First-principles data

According to r2SCAN+rVV10, the reaction Si3H8 → SiH2(SiH3)* + SiH3* on bare Si(100) slab with buckled Si–Si dimers in p(2×2) periodicity (1.18 nm² supercell) (remark: not checked against measurements) has a reaction energy (from the separated reactants to the adsorbed products) of -2.82 eV.